Computed values

Formula	System	Functional	Remark	ΔZPE‡ (relative to the adsorbed state) [eV]	ΔZPE (separated reactants → TS) [eV]	Change in zero-point energy upon adsorption, before reaction [eV]	Zero-point energy correction to the reaction energy from separated reactants to separated products [eV]
α-cristobalite SiO2(101) with a surface NH2 density of 4.9 nm⁻²	etch step (*O)3Si(NH2) + HF(g) → (*O)3SiF + NH3(g) (HF replacing NH2, with a neighbouring group of the surface as the proton's relay), A_cell = 1.63 nm²	r²SCAN+rVV10	the surface is metastable, as it has a lower form	0.04	0.13	0.09	0.04